Computed values

- CaAu3Si [I4mm]: GGA-PBEsol bulk resistivity at room temperature 20.9 μΩ-cm
- CHfInTa [P-3m1, No. 164], constrained to the TaNbInC lattice: r²SCAN bulk resistivity at room temperature 34.1 μΩ-cm
- Ge2Hf2NbTi [P-4m2, No. 115]: GGA-PBEsol bulk resistivity at room temperature 26.9 μΩ-cm
- Pt3Rh [Pm-3m, No. 221]: GGA-PBEsol bulk resistivity at room temperature 8.2 μΩ-cm
- Ti3W5 [C2, No. 5]: GGA-PBEsol bulk resistivity at room temperature 19.0 μΩ-cm
- Al2VZr [I4/mmm, No. 139]: r²SCAN bulk resistivity at room temperature 18.6 μΩ-cm
- PSc2 [P4/nmm, No. 129]: r²SCAN bulk resistivity at room temperature 42.0 μΩ-cm
- Al7Cu [P-1, No. 2]: GGA-PBEsol bulk resistivity at room temperature 5.5 μΩ-cm
- AlZr3 [P63/mmc, No. 194]: r²SCAN bulk resistivity at room temperature 55.5 μΩ-cm [experiment: AlZr3 (Pm-3m): resistivity 93 μΩ cm (293 K)]
- RuCu2Al2 [Cm]: r²SCAN bulk resistivity at room temperature 32.2 μΩ-cm
- IrPt2Ti [P4/mmm, No. 123]: GGA-PBEsol bulk resistivity at room temperature 17.5 μΩ-cm
- BaGe2YZn2 [P-3m1, No. 164], constrained to the BaCaZn2Ge2 lattice: GGA-PBEsol bulk resistivity at room temperature 85.8 μΩ-cm
- Ir2NiSi6 [P-3m1, No. 164], constrained to the Co2NiSi6 lattice: GGA-PBEsol bulk resistivity at room temperature 18.5 μΩ-cm
- CuPt2Zr [I4/mmm, No. 139]: r²SCAN bulk resistivity at room temperature 10.9 μΩ-cm
- BCo [P63/mmc, No. 194]: r²SCAN bulk resistivity at room temperature 6.4 μΩ-cm [experiment: BCo (Pnma): resistivity 76 μΩ cm (298 K)]
- Nb2Ta2W3 [R-3m, No. 166]: r²SCAN bulk resistivity at room temperature 9.3 μΩ-cm
- AuMg3Rh2 [Cmmm, No. 65], constrained to the Mg3Rh2Ni lattice: r²SCAN bulk resistivity at room temperature 3.9 μΩ-cm
- NbPt3 [P63/mmc, No. 194], constrained to the NbIr3 lattice: GGA-PBEsol bulk resistivity at room temperature 43.1 μΩ-cm
- CN4V2W3 [P3m1, No. 156]: r²SCAN bulk resistivity at room temperature 27.7 μΩ-cm
- HfN2V [P-6, No. 174]: r²SCAN bulk resistivity at room temperature 81.3 μΩ-cm
- AuMoZr2 [Fm-3m, No. 225], constrained to the Ti2MoAu lattice: r²SCAN bulk resistivity at room temperature 14.9 μΩ-cm
- AgPd5 [P4/mmm, No. 123]: r²SCAN bulk resistivity at room temperature 12.7 μΩ-cm
- AlRu2SiY [I4mm, No. 107]: GGA-PBEsol (remark: doubtful) bulk resistivity at room temperature 39.5 μΩ-cm
- GaIn2Te3 [P-3m1, No. 164], +2% biaxial strain parallel to (0001), zero out-of-plane strain: r²SCAN bulk resistivity at room temperature 55.0 μΩ-cm